Calculated properties

cadmium telluride in F-43m, in shear on (110) along [1-10], other stresses relaxed by DFT (r2SCAN) => strain normal to the shear plane at 42% shear strain -9.7 %, strain normal to the shear plane at 45.5% shear strain -10.6 %
ruthenium in Fm-3m, in shear on (111) along [-1-12], other stresses relaxed by DFT (r2SCAN) (remark: past the first instability in r2SCAN) => strain normal to the shear plane at 28% shear strain 4.4 %
iron in Im-3m, in shear on (110) along [001], other stresses relaxed by DFT (PBEsol) => strain normal to the shear plane at 21% shear strain 6.6 %
hafnium disulfide in P-3m1, 1T polytype, in shear on (0001) along [1-100], other stresses relaxed by r²SCAN+rVV10 (remark: the indices depend on the axes' setting, which may be turned 180° about c from the usual one) => strain normal to the shear plane at 10.5% shear strain 1.4 %, strain normal to the shear plane at 14% shear strain 2.0 %
cobalt disilicide in Fm-3m, fluorite-type structure, in shear on (111) along [1-10], other stresses relaxed by DFT (r2SCAN) => strain normal to the shear plane at 1.4% shear strain 0.0 %, strain normal to the shear plane at 3.5% shear strain -0.1 %, strain normal to the shear plane at 7% shear strain -0.3 %, strain normal to the shear plane at 10.5% shear strain -0.9 %